Computed values

Ge [Ia-3] | HISS | density of states within about 0.4 eV of the Fermi level 0.073 states/eV per atom | highest zone-centre vibration of the computed cell 271.4 cm⁻¹